Compound; Space group; System; Functional; Remark; Result
W7Ta; C2/m; -; WC; -; DOS near E_F (about ±0.2 eV) 0.399 states/eV per atom
Pt2CuAl; P4/mmm; -1% biaxial strain in the (100) plane; DFT-PBE; -; "DOS near E_F (about ±0.2 eV) 0.192 states/eV per atom; average Fermi velocity 6.044 10⁵ m/s; E(ε) − E(0) 2.653 meV atom⁻¹; half-trace of the in-plane stress tensor (compression negative) -3.033 GPa"
B2 MgSc; -; -; DFT-PBE; -; "DOS near E_F (about ±0.2 eV) 1.222 states/eV per atom; average Fermi velocity 3.203 10⁵ m/s; Hill shear modulus 29.83 GPa; isotropic Young's modulus in the Voigt–Reuss–Hill (VRH) scheme 74.53 GPa; c11 63.66 GPa; c12 42.50 GPa"
Hf2W2C3; R-3m; -; PBE+rVV10L; -; DOS near E_F (about ±0.2 eV) 0.488 states/eV per atom
delta-AuSn; P63/mmc; -; WC; -; "DOS near E_F (about ±0.2 eV) 0.327 states/eV per atom; average Fermi velocity 11.44 10⁵ m/s"
HfZrTi2N4; Pmmm; under biaxial strain of +1.6% in the (010) plane; PW91; -; DOS near E_F (about ±0.2 eV) 0.431 states/eV per atom
NbAl2; I4/mmm; pressurized to 3 GPa; DFT-PBE; -; "DOS near E_F (about ±0.2 eV) 0.690 states/eV per atom; average Fermi velocity 4.617 10⁵ m/s"
TiSi2C2Sn; Imm2; -; DFT-PBEsol; -; "DOS near E_F (about ±0.2 eV) 0.499 states/eV per atom; spin polarization near E_F -6.35 %; highest spin moment of any atom 0.641 μ_B"
Nb4AsP3; Pmm2; under biaxial strain of -2% in the (001) plane; SCAN; -; DOS near E_F (about ±0.2 eV) 0.149 states/eV per atom
L12 NiAu3; Pm-3m; -; WC; doubtful; DOS near E_F (about ±0.2 eV) 0.635 states/eV per atom
TmLi2In; Fm-3m; keeping the TmAu2In lattice; DFT-PBEsol; -; "DOS near E_F (about ±0.2 eV) 2.496 states/eV per atom; average Fermi velocity 0.914 10⁵ m/s; spin polarization near E_F -84.68 %; Hill shear modulus 24.39 GPa; isotropic Young's modulus in the Voigt–Reuss–Hill (VRH) scheme 58.90 GPa; c11 54.26 GPa"
ZrWN2; P4/mmm; -; DFT-PBEsol; -; "DOS near E_F (about ±0.2 eV) 0.504 states/eV per atom; average Fermi velocity 6.256 10⁵ m/s"